BaAuIn<sub>2</sub>Ga in Imm2, no. 44 by r²SCAN => volume 26.4 Å³ per atom
monoclinic RbAsS3 in No. 4 by r2SCAN+rVV10 => volume 27.4 Å³ per atom